Simulation summary

TM gives Ga4Al3P3As4 in Imm2 a reciprocal of the direction-averaged inverse hole effective mass of 0.252 mₑ.